Computed values

the reaction RhCl(CO)2* → RhCl(CO)* + CO* on Al/Rh-terminated RhAl(110) precovered with 5.9 Cl per nm², 1.01 nm² cell; RPBE//rev-vdW-DF2; ETS relative to the gas-phase reactant: 0.44 eV; change in transition-state energy from the clean surface, with both energies relative to the gas: 2.11 eV
H–I bond scission in adsorbed HI to give adatoms on fluorine-precovered Mo(110) (10.7 F atoms/nm²), simulation cell of 1.12 nm² in the surface plane; r2SCAN+rVV10//rev-vdW-DF2 (remark: the same calculation in rev-vdW-DF2 missed its lab check on clean surfaces' barriers; the layer has a lower arrangement that the search missed; the layer rearranges into a higher form than its reference, and a lower one may exist; any barrier to entering the layer is left out; the saddle is mainly another motion than the bond's breaking); ETS relative to the gas-phase reactant: -0.59 eV
bare Ta(110), ordered monolayer of the phosphonic acid C7H9O3P (R-PO(OH)2 → RPO3H* + ½ H2, R = benzyl); r2SCAN+rVV10 on rev-vdW-DF2 geometries (remark: this kind of calculation missed its lab check); SAM packing density with the lowest energy per adsorbate (3.72 vs 4.35 vs 5.21): 3.72 molecules/nm²
monoclinic ZrO2 [#14], complex formed by Cl on the O site and C on the O site, charge 0, spin 1/2, on the O site with 4 Zr at a mean 2.21 Å and the O site with 3 Zr at a mean 2.09 Å, about C1 symmetry, nucleus: O with 3 Zr at 2.04 to 2.18 Å, 4.27 Å from the atom with the most spin; PBEsol on HSE06 geometries (remark: this charge is never the stable one); isotropic part of the ¹⁷O hyperfine tensor: -3.98 MHz; anisotropic part b of the ¹⁷O hyperfine interaction (A∥ = a_iso + 2b): -2.89 MHz; spin density integrated over the atom's Voronoi cell: 0.018 electrons
SiH3SiH2SiH2 adsorbed on Si-terminated tetragonal MoSi2(112) precovered with 3.6 (Cp) per nm², simulation cell of 1.65 nm² in the surface plane; rev-vdW-DF2 (remark: the layer rearranges into a higher form than its reference, and a lower one may exist; the search may have missed a lower arrangement of the layer); nearest-neighbour distance from adsorbate Si to surface Si: 2.40 Å; longest intra-adsorbate Si-H bond length: 1.50 Å; max. Si-Si bond length (adsorbate): 2.38 Å
(10-10) face of GaN with all outermost Ga singly NH2-terminated and all outermost N singly H-terminated, reaction N-GaMe2* + N → N-GaMe(CH2)* + NH (hydrogen abstraction by a radical; following N-H* + GaMe3 → N-GaMe2* + CH4; the grafted Ga is bonded to one N and one NH2 of the surface), periodic cell with a 0.99 nm² cross section; HSE06-D3(BJ)//r2SCAN+rVV10; calculated thin-slab Eg including surface states prior to reaction: 3.57 eV; E_HOMO (slab, vs. vacuum, before reaction): -5.83 eV; vacuum-referenced LUMO level of the slab prior to the reaction: -2.27 eV; calculated thin-slab Eg at the TS including surface states: 3.34 eV; calculated electronic gap of the thin slab model with its surface states following the reaction and release of any volatile product: 3.47 eV; vacuum-referenced highest occupied level of the reacted slab once any volatile product has desorbed: -5.79 eV
CuAu-type In0.5Ga0.5As, complex formed by a Ga vacancy and S on the As site, ordered alloy, ground-state structure in each charge state; HSEsol (remark: not checked against measurements); (1-/2-) CTL above the VBM: 0.32 eV; d(ET − EV)/dp, -1/-2 level: -4 meV/GPa; pressure coefficient of the (-1/-2) transition level relative to the conduction band, as depth below the CBM: 100 meV/GPa
ferroelectric LiTaO3 [R3c], Pd on Li's site; r2SCAN with HSE06 band edges (remark: a further charge may be stable); highest stable charge q: 3 e; lowest value of q among the stable charge states: -1 e